| Formula | Space group | Case | Theory | Remark | Result |
|---|---|---|---|---|---|
| wurtzite GaN | - | Rh interstitial (Rhᵢ), global-minimum configuration found for each charge state | DFT-r2SCAN | not checked against measurements | lowest eigenvalue of the elastic dipole tensor in charge state 0 (positive for lattice expansion) 23.0 eV; P2 (q = 0), elastic dipole tensor eigenvalue with P1 ≤ P2 ≤ P3 (positive for expansion) 25.0 eV; largest eigenvalue of the defect force-dipole tensor at charge 0 (positive when the defect expands the lattice) 28.0 eV |
| monoclinic HfO2 | P21/c | As on O's site, in its lowest form at each charge | DD-r²SCAN | not checked against measurements | min eig(Pij), elastic dipole tensor, q = +1, EF − E_VBM = 0 (positive for expansion) 5.8 eV; second-largest principal value of the elastic dipole tensor Pij at q = +1 with the Fermi level at the valence band edge (positive sign for expansion) 14.5 eV; highest principal component of the elastic dipole tensor, P_max (charge state +1, Fermi level at the valence band maximum, positive for expansion of the host) 23.5 eV |
| 4H-SiC | No. 186 | B-O pair (B_Si–O_C), global-minimum configuration found for each charge state | DD-r²SCAN | not checked against measurements | min eig(Pij), elastic dipole tensor, q = +1, EF − E_VBM = 0 (positive for expansion) -18.5 eV; second-largest principal value of the elastic dipole tensor Pij at q = +1 with the Fermi level at the valence band edge (positive sign for expansion) -13.1 eV; highest principal component of the elastic dipole tensor, P_max (charge state +1, Fermi level at the valence band maximum, positive for expansion of the host) 3.0 eV |
| beta-Ga₂O₃ | - | Ti-O pair (Ti_Ga–Oᵢ), global-minimum configuration found for each charge state | DD-r²SCAN | not checked against measurements | min eig(Pij), elastic dipole tensor, q = +1, EF − E_VBM = 0 (positive for expansion) 7.0 eV; second-largest principal value of the elastic dipole tensor Pij at q = +1 with the Fermi level at the valence band edge (positive sign for expansion) 9.9 eV; highest principal component of the elastic dipole tensor, P_max (charge state +1, Fermi level at the valence band maximum, positive for expansion of the host) 13.4 eV |
| beta-Si₃N₄ | No. 176 | Al-O pair (Al_Si–Oᵢ), global-minimum configuration found for each charge state | DFT-HSE06 | the supercell may bias an open shell's anisotropy; not checked against measurements | lowest eigenvalue of the elastic dipole tensor in charge state 0 (positive for lattice expansion) 9.2 eV; P2 (q = 0), elastic dipole tensor eigenvalue with P1 ≤ P2 ≤ P3 (positive for expansion) 10.5 eV; largest eigenvalue of the defect force-dipole tensor at charge 0 (positive when the defect expands the lattice) 13.9 eV |
| ZnGaInO₄ | No. 10 | F-N pair (F_O–N_O), cation-ordered supercell, global-minimum configuration found per charge state | DFT-r2SCAN | not checked against measurements | lowest eigenvalue of the elastic dipole tensor in charge state 0 (positive for lattice expansion) 1.9 eV; P2 (q = 0), elastic dipole tensor eigenvalue with P1 ≤ P2 ≤ P3 (positive for expansion) 3.0 eV; largest eigenvalue of the defect force-dipole tensor at charge 0 (positive when the defect expands the lattice) 5.1 eV |
| alpha-Al₂O₃ | - | Li atom occupying an Al lattice site (Li_Al), global-minimum configuration found for each charge state | DFT-HSE06 | the supercell may bias an open shell's anisotropy; not checked against measurements | min eig(Pij), elastic dipole tensor, q = -1, EF − E_VBM = 0 (positive for expansion) 0.5 eV; second-largest principal value of the elastic dipole tensor Pij at q = -1 with the Fermi level at the valence band edge (positive sign for expansion) 9.4 eV; highest principal component of the elastic dipole tensor, P_max (charge state -1, Fermi level at the valence band maximum, positive for expansion of the host) 10.2 eV |
| wurtzite AlN | - | B-C pair (B_Al–C_N), global-minimum configuration found for each charge state | DFT-HSE06 | not checked against measurements | lowest eigenvalue of the elastic dipole tensor in charge state 0 (positive for lattice expansion) -12.1 eV; P2 (q = 0), elastic dipole tensor eigenvalue with P1 ≤ P2 ≤ P3 (positive for expansion) -7.5 eV; largest eigenvalue of the defect force-dipole tensor at charge 0 (positive when the defect expands the lattice) -5.7 eV |